{"formula": "intermediate of the gas-phase oxidative addition Ru(cod)(CO)2 + HCl → RuH(cod)Cl(CO)2", "case": "singlet, with both the old and the new bonds; cod: 1,5-cyclooctadiene", "xc": "ωB97X-D3(BJ)", "entropy difference ΔS vs. free reactants (298 K, 1 bar) [J/(mol K)]": -141.9, "q_Hirshfeld (first reactant fragment) [e]": 0.03}